r2SCAN+rVV10 run on α-cristobalite SiO2(101) with 4.9 single silanols per nm², reaction O-H* + Ta(OEt)5 → O-Ta(OEt)4* + EtOH (first ligand exchange), 1.63 nm² cell finished: zero-point correction to the activation barrier (from the adsorbed state) = -0.06 eV, zero-point correction to the transition-state energy (relative to the separated reactants) = -0.07 eV, zero-point correction to the adsorption energy before reaction = -0.01 eV, zero-point correction to the reaction energy (from the separated reactants to the separated products) = 0.00 eV
r2SCAN+rVV10 run on Ge(111) surface with each topmost Ge atom bonded to one H atom, etch step (*Ge)3GeCl + HCl(g) → (*Ge)2GeCl2 + *GeH (HCl breaking the Ge-Ge back bond), 1.25 nm² surface cell finished: zero-point correction to the activation barrier (from the adsorbed state) = -0.07 eV, zero-point correction to the transition-state energy (relative to the separated reactants) = -0.03 eV, zero-point correction to the adsorption energy before reaction = 0.03 eV, zero-point correction to the reaction energy (from the separated reactants to the product) = 0.05 eV
r2SCAN+rVV10 run on 4H-SiC(0001), with one OH on each top Si atom, reaction O-H* + Si2Cl6 → O-Si(SiCl3)Cl2* + HCl (first ligand exchange; SiCl3 = trichlorosilyl), 0.98 nm² supercell (remark: on the hexagonally stacked one of this polytype's two terraces) finished: zero-point correction to the activation barrier (from the adsorbed state) = -0.01 eV, zero-point correction to the transition-state energy (relative to the separated reactants) = 0.00 eV, zero-point correction to the adsorption energy before reaction = 0.01 eV, zero-point correction to the reaction energy (from the separated reactants to the separated products) = -0.12 eV
r2SCAN+rVV10 run on bare Al(111), reaction Me* → CH2* + H* (ligand's decomposition on a metal; following CH4 → Me* + H), 1.10 nm² cell finished: zero-point correction to the activation barrier = -0.19 eV, zero-point correction to the reaction energy = -0.16 eV
r2SCAN+rVV10 run on Si(110), with one H on each top Si atom, etch step H2O2(g) → H2O (near the surface, with no covalent bond to it) + O (on the site's own Si and its neighbour H), with the surface's Si-H parted (the first reaction of H2O2 near the Si-Si back bond of (*Si)(*SiH)2SiH), 1.25 nm² cell finished: zero-point correction to the activation barrier (from the adsorbed state) = -0.10 eV, zero-point correction to the transition-state energy (relative to the separated reactants) = -0.09 eV, zero-point correction to the adsorption energy before reaction = 0.01 eV, zero-point correction to the reaction energy (from the separated reactants to the product) = 0.09 eV
r2SCAN+rVV10 run on Si0.5Ge0.5(100)-(2×1), with one Cl on each dimer atom, etch step (*Si)SiCl3 → *SiCl + SiCl2(g) (SiCl2 leaving; once the site has reacted with 2 HCl), at the Si that starts bonded to Cl at 2.04, Cl at 2.04, Cl at 2.04 and Si at 2.38 Å, whose 2.04 Å bond breaks, whose 2.38 Å bond breaks, 1.22 nm² cell (remark: includes the strain of a crowded layer; one random arrangement of the alloy) finished: zero-point correction to the activation barrier = -0.04 eV
r2SCAN+rVV10 run on amorphous Si3N4 with F and NH surface densities of 4.3 and 4.3 nm⁻², respectively, etch step (*N)3SiF + FNO(g) → (*N)2SiF2 + *N(NO) (FNO breaking the Si-N back bond), at the silicon atom that originally has one 1.58 Å Si-F bond and 1.73, 1.77 and 1.80 Å Si-N bonds, losing the 1.77 Å bond, 1.16 nm² per cell (remark: one patch of a glass that a learned potential made; one site of one small amorphous model; the saddle may be that of another motion; the surface is metastable, as it has a lower form) finished: zero-point correction to the activation barrier (from the adsorbed state) = 0.00 eV, zero-point correction to the transition-state energy (relative to the separated reactants) = 0.03 eV
r2SCAN+rVV10 run on bare (101) face of anatase-phase TiO2, reaction Ta(NMe2)5 → Ta(NMe2)4* + NMe2* (dissociative adsorption), 1.16 nm² surface cell (remark: crowded by its periodic images) finished: zero-point correction to the activation barrier (from the adsorbed state) = -0.03 eV, zero-point correction to the transition-state energy (relative to the separated reactants) = -0.07 eV